Simulation summary

Q: What does scalar-relativistic r²SCAN give for an isolated H⁰–Zr⁰ atom pair (lowest electronic state found, spin-unrestricted)?
A: The ⟨S^2⟩ at 1.2 Å separation is 3.76, the ⟨S^2⟩ at 1.3 Å separation is 3.76, the ⟨S^2⟩ at 1.4 Å separation is 3.76 and the ⟨S^2⟩ at 1.5 Å separation is 3.76.

Q: What does r²SCAN+rVV10 give for In/Nb co-doped tetragonal ZrO2 (P42/nmc) with 3.12% In and 3.12% Nb on the cation sites (stress-free, one quasi-random Zr30InNbO64 cell)?
A: The average effective coordination number of O is 3.2 and the d_mean(O), bond length is 2.145 Å.

Task: estimate the HSE06 (relaxed in HSE06) result for N on O's site in amorphous Ga-Zn oxide (Ga:Zn = 1:2) (at an O site originally bonded to Ga at 1.87 Å, Zn at 1.99 Å, Zn at 2.20 Å, Zn at 2.21 Å) (remark: a learned potential made the glass; not checked against measurements, and a related check on crystals missed; one site in one model).
Answer: charge-state transition level (+/0) under the CBM 1.81 eV, charge-state transition level (0/-) under the CBM 1.12 eV, charge-state transition level (+/-) referenced to the VBM 1.12 eV, charge-state transition level (+/0) referenced to the VBM 0.77 eV and charge-state transition level (0/-) referenced to the VBM 1.47 eV

Q: What does rev-vdW-DF2 on r²SCAN+rVV10 geometries give for the reaction Si-O + H2 → Si-H + H-O of one molecule with one Si-O bond in amorphous SiO2 with one OH group per six Si atoms (Si36O75H6 model) (at one 1.63 Å bond picked for a low transition state, with the attacked Si bonded to 4 O, and the leaving O to 2 Si at an angle of 138° to the bond) (remark: barely checked against measurements; the glass is a bond-switching model; probably about 0.2 eV too low, to judge by coupled cluster on molecules)?
A: The transition-state energy relative to the gas-phase molecule and pristine glass is 2.04 eV and the reaction barrier measured from the molecule's most stable state beside the bond is 2.16 eV.

Q: What does r²SCAN + Boltzmann transport with a constant mean free path give for hexagonal YAuIn (space group P-62m) (r2SCAN structure) (remark: this method missed its lab check; so anisotropic that a polycrystal's value can lie far from the mean)?
A: The apparent Hall density at T = 295 K based on the magnitude of the average R_H is 0.353 ×10²² cm⁻³.

Q: What does hybrid DFT (HSE06) give for Mg on Ga's site with added H near the interface of amorphous HfO2 on amorphous InGa3Zn2O8 (2.9 Å into the amorphous InGa3Zn2O8 from interface 1) (remark: one site in one model; this method missed its lab check)?
A: The Fermi contact coupling of 17O at the atom carrying the most spin, charge state +1 is -60.0 MHz.

Task: estimate the r²SCAN+rVV10 result for Cu_5 supported on the 0.5 ML (2×1) phase of O chemisorbed in the threefold hollows of W(110) (lowest flat-lying form).
Answer: shortest Cu-Cu distance in the cluster 2.32 Å, minimum distance to surface O atoms 1.97 Å, cluster net charge from Bader analysis 0.45 e, cluster-projected net spin moment, Hirshfeld scheme 0.0 Bohr magnetons and metal–support adhesion energy of the whole cluster, with the free cluster held in its adsorbed shape (positive if bound) 7.89 eV

Task: estimate the PBEsol ΔSCF on r²SCAN+rVV10 geometries result for an F atom (bonded to Mo; 3.0 Å above the adsorbate-free surface's top heavy atom) of intact adsorbed MoF6 on bare NiSi(010), in the setting Pnma, whose b is the shortest axis (coverage 0.89 per nm²) (remark: not checked against measurements; the thin slab distorts; the surface is metastable, as it has a lower form; partly dissociated, with a bond stretched by over 18%; at best metastable, as a reacted form is lower).
Answer: F 1s XPS chemical shift referenced to F bonded to Mo in the free MoF6 molecule after addition of the adsorbate-free surface's work function -4.15 eV

Q: What does B3LYP-D4/C-PCM give for the third transition state in the aqueous cleavage of the Si-Si bond of Si(OH)F2-SiH3 (a cluster model of silicon) by HF (3 further explicit waters, etchant at 1 mol/L, associative path; at this point: 3 H transfers)?
A: The Si-Si bond distance (bond to the leaving group) is 4.080 Å and the imaginary frequency magnitude is 154 1/cm.

Q: What does transition-state theory on HSE06-D3(BJ)//r²SCAN+rVV10 give for the reaction O-H* + Hf(NMe2)4 → O-Hf(NMe2)3* + HNMe2 (Hf(NMe2)4 = tetrakis(dimethylamido)hafnium) at a full inhibitor layer of trimethoxy(propyl)silane (bound by Si(nPr)(OMe)3 + H* → SiC5H13O2* + CH4O; 2.5 per nm²) on OH-terminated amorphous HfO2 (6.7 OH nm⁻²) (1.19 nm² cell, gas at 10 Pa) (remark: not checked against measurements; an unconfirmed saddle; one patch of a glass that a learned potential made; with estimated vibrations)?
A: The Arrhenius E_a of the reaction from the adsorbed state at 250 °C is 2.72 eV, the log10(k/s⁻¹) from the adsorbed state at 250 °C is -16.3, the log10 of the rate constant of the reverse reaction in s⁻¹ at 250 °C is 4.9 and the log10 of the reactive uptake coefficient at 250 °C is -29.8.

Task: estimate the r²SCAN+rVV10 result for indium adatom on a free-standing trigonal-prismatic (2H) MoSe2 monolayer (remark: such values missed their lab check).
Answer: charge-state transition level (+/0) referenced to the VBM 1.17 eV, charge-state transition level (+/0) under the CBM 0.40 eV and position of the +1/0 defect transition level relative to E_vac -4.41 eV

Q: What does HSE06 on r²SCAN geometries give for a Zn atom (bonded to 4 O; 3.74 Å from the defect) at interstitial H (charge -1; as H on metal; nearest metals Zn at 1.7 Å, Zn at 1.9 Å, Zn at 2.3 Å, Zn at 2.8 Å and Zn at 3.0 Å) in amorphous GaZnO_x (Ga/Zn = 1/1) (remark: such values missed their lab check; a learned potential made the glass; usually not the lowest form at this charge; includes a lasting rearrangement of the glass; the sign means little, as η is near 1)?
A: The C_Q(⁶⁷Zn) is -21.8 MHz.

Task: estimate the r²SCAN+rVV10 result for wurtzite Al0.75Sc0.25N with La on 16.7% of the cation sites (stress-free, one quasi-random Al28Sc12La8N48 cell) (remark: not checked against measurements).
Answer: a 3.364 Å and cell parameter c 5.207 Å

Task: estimate the transition-state theory on r²SCAN+rVV10 (no better than guessing on published processes) result for the initial uptake of bis(ethylbenzene)molybdenum after the inhibitor 3-hexyne (100 Pa; a layer with a one-molecule gap in each cell wherever it stays) on clean TiN(100) vs. a-SiO2 with 4.1 OH/nm² (precursor at 10 Pa) (remark: this method missed its lab check on sticking probabilities; first steps on ideal surfaces, not a film's selectivity; one patch of a glass that a learned potential made; the limits are for a further step that takes 1 s or no time; the slab has a lower form; this approach missed its lab check on selectivity; uptake on SiO2 is rough; uptake on TiN(100) is rough).
Answer: log₁₀ of uptake rate on TiN(100) over SiO2 (lower limit, 150 °C) -3.7, log₁₀ of uptake rate on TiN(100) over SiO2 (lower limit, 250 °C) -3.0, log₁₀ of uptake rate on TiN(100) over SiO2 (lower limit, 350 °C) -2.5, log10 of the TiN(100)/SiO2 uptake rate ratio, upper limit, at 150 °C -2.2, log10 of the TiN(100)/SiO2 uptake rate ratio, upper limit, at 250 °C 0.9 and log10 of the TiN(100)/SiO2 uptake rate ratio, upper limit, at 350 °C 3.0

Task: estimate the transition-state theory on optB88-vdW//r²SCAN+rVV10 result for butylsilane adsorbed on clean (100)-oriented TiN surface (1.16 nm² cell, gas at 10 Pa) (remark: not checked against measurements).
Answer: log10 of the equilibrium site occupancy (fraction of sites) by the intact molecule at 250 °C, neglecting reactions -6.0

Task: estimate the ωB97M-V//ωB97X-D3(BJ) result for the gas-phase dissociation PGMEA → CH3OCH2C(CH3)OC(O)CH3 + H (parent molecule: 1-methoxy-2-propyl acetate) (remark: not checked against measurements).
Answer: bond dissociation energy (BDE) at 0 K 4.16 eV

Q: What does PBE0-D3(BJ)//ωB97X-D3(BJ) give for an intermediate of the gas-phase ligand exchange Rh(acac)(cod) + BH3 → RhH(cod) + BH2OC(CH3)(CHC(CH3)(O)) (singlet, with both the old and the new bonds; acac: acetylacetonate, cod: 1,5-cyclooctadiene) (remark: not checked against measurements)?
A: The enthalpy change from the free reactants at 298 K is -94.2 kJ mol⁻¹.

Task: estimate the rev-vdW-DF2 result for single Sn atom on S-deficient freestanding monolayer 1H-TaS2, one S atom removed from the top surface (at the transition state for passing through).
Answer: sheet deformation energy 5.63 eV

Task: estimate the r²SCAN+rVV10 result for the band of the umbrella of CH3 bonded to N (mixed with the antisymmetric deformation of CH3 bonded to Si; 2 modes per cell) at the reacting site after the step SiMe3(NMe2) → SiMe3* + NMe2* on bare buckled-dimer Si(100)-p(2×2) surface (1.2 nm² cell) (remark: the product may have lower forms).
Answer: position of the band's lowest-lying mode in the harmonic approximation 1427 1/cm and ω_harm (highest mode of the band) 1456 1/cm

Task: estimate the r²SCAN + Boltzmann transport with a constant mean free path result for orthorhombic scandium digermanide (ScGe2) (space group Cmcm) (r2SCAN structure, axes c < a < b) (remark: not checked against measurements).
Answer: orbital contribution to the transverse MR ratio (3-axis avg., B·λ = 100 T·nm) 1.7 %, orbital contribution to the transverse MR ratio (3-axis avg., B·λ = 1000 T·nm) 38 %, orbital Δρ_∥/ρ_0 averaged over three axes at Bℓ = 100 T·nm 0.85 % and orbital Δρ_∥/ρ_0 averaged over three axes at Bℓ = 1000 T·nm 18 %

Q: What does DFT (r2SCAN) give for an O vacancy near the interface of amorphous Al2O3 on amorphous In3GaZn2O8 (2.6 Å into the amorphous In3GaZn2O8 from interface 1) (remark: one site in one model; a metastable level in HSE06; the glass itself may hold the carrier; the same calculation in HSE06 missed its lab check)?
A: The Fermi level above the amorphous In3GaZn2O8 VBM at which charge states +1 and 0 have equal formation energy is 1.12 eV.

Task: estimate the r²SCAN ΔSCF result for a Si substitutional on La (SiLa) in hexagonal lanthanum(III) oxide (space group P-3m1) (charge +1, atom: O with 1 Si at 1.65 Å and 3 La at 2.66 to 2.81 Å, 1.6 Å from the defect) (remark: such values missed their lab check).
Answer: O 1s XPS chemical shift vs. the equivalent site in the defect-free crystal 1.19 eV, O 1s core-level shift with respect to the site-averaged pristine bulk value 1.32 eV, O 1s initial-state CLS vs. the equivalent site in defect-free bulk 0.59 eV and screening contribution to the O 1s binding-energy shift with respect to the corresponding site in the pristine crystal 0.60 eV

Q: What does ωB97X-D3(BJ) give for gaseous TiF4(OH2) (name: aquatetrafluorotitanium)?
A: The Hirshfeld charge of the titanium atom is 0.72 e, the minimum Hirshfeld charge on a single F atom is -0.24 e, the Hirshfeld charge of the most positive fluorine atom is -0.22 e and the Hirshfeld charge on the aqua ligand is 0.22 e.

Task: estimate the CCSD(T)//ωB97X-D3(BJ) result for gaseous AlH2(OEt) (name: ethoxodihydridoaluminium) (remark: not checked against measurements).
Answer: ionisation energy (vertical) 10.67 eV, IP_ad 9.81 eV, EA_adiab 0.14 eV and E(neutral) − E(anion) at the anion's equilibrium geometry 0.90 eV

Task: estimate the ωB97M-V/SMD//B3LYP-D4 result for the fourth transition state in the aqueous cleavage of the Si-N bond of Si(OSiH3)(NH2)2-NHSiH3 (a cluster model of silicon oxynitride) by acid hydrolysis with H3O⁺ (3 further explicit waters, etchant at 1 mol/L, associative path; at this point: Si-O forms).
Answer: Wiberg index of the scissile Si–N bond to the leaving group 0.73, IAO charge on the central Si atom 1.79 e, net atomic charge of the leaving N from IAO population analysis -1.20 e and Wiberg index of the developing Si···O bond 0.13

Task: estimate the PBE0-D3(BJ) result for the gas-phase reaction W(NMe2)6 + NH3 → W(NH2)(NMe2)5 + HNMe2 (remark: not checked against measurements; the barrier from the reactants' complex may be much higher).
Answer: H_TS − ΣH(separated reactants) at 298 K, one step 246.3 kJ mol⁻¹ and entropy of activation at 298 K and 1 bar (elementary step, from separated reactants) -172 J/(mol K)

Task: estimate the HSE06 on r²SCAN+rVV10 geometries result for an anatase cell of 8 TiO2 units with 1 Ca and 2 Ta occupying Ti positions (lowest arrangement found, stress-free, space group P1) (remark: not checked against measurements).
Answer: calculated energy band gap 3.6 eV

Q: What does PBE0-D3(BJ)//ωB97X-D3(BJ) give for the gas-phase dissociation CoCl(tmeda) → Co(tmeda) + Cl (tmeda: tetramethylethylenediamine) (remark: not checked against measurements; a ground state's spin is unsure)?
A: The bond dissociation energy (BDE) at 0 K is 5.05 eV.

Task: estimate the rev-vdW-DF2 result for dissociation of cyclo[CH2CH2CH2CH2CH2CH2]* into cyclo[CH2CH2CH2CH2CH2CH]* and H* on the Ru/Si-terminated (110) slab of CsCl-type RuSi.
Answer: r(C···H) of the scissile bond in the transition structure 1.88 Å, absolute value of the transition-state imaginary frequency, frozen slab 256 1/cm, Bader charge on the adsorbate in the transition state (net) -0.19 e and ZPE difference between transition state and initial state -0.12 eV

Task: estimate the DFT (r2SCAN) result for P substituting for Al at the Σ3 (112)[1-10] symmetric tilt grain boundary in L1_2 Al3Sc (most stable site, one solute atom per 1.64 nm²).
Answer: distance between the phosphorus solute and its closest scandium neighbor 2.63 Å, distance between the phosphorus solute and its closest aluminum neighbor 2.73 Å, net atomic charge of the P solute (Bader) -1.95 e and P solute Voronoi volume 16.8 Å³

Q: What does r²SCAN+rVV10 give for a C atom (bonded to 2 H and C, and to O of the surface) of intact adsorbed C2H4 on bare a-InGaZnO4 (coverage 0.86 per nm²) (remark: one small patch, and a learned potential made the glass; a bond of the surface opens)?
A: The C-H bond distance is 1.10 Å, the r(C-C) is 1.53 Å, the adsorbate–substrate bond distance d(C–O) is 1.41 Å and the vertical distance above the highest heavy atom of the adsorbate-free surface is 0.9 Å.

Q: What does rev-vdW-DF2//r²SCAN+rVV10 give for the etch step *MoOCl2 + *Cl → MoOCl3(g) (the Mo is an adatom, and takes Cl from the terrace) on Mo(110) with 0.9 Cl per nm² on its terrace (1.12 nm² cell) (remark: not checked against measurements; a structure isn't fully relaxed; the open-shell product is less sure)?
A: The product desorption energy from the most stable adsorption geometry found is 5.22 eV.